Within PBEsol, rock-salt NbC (Fm-3m, No. 225) is found to have a formation energy per atom of -0.65 eV atom⁻¹. Experimentally, NbC (Fm-3m) has a formation enthalpy of -140.6 kJ/mol, or -0.7286 eV/atom (fcc, 298 K).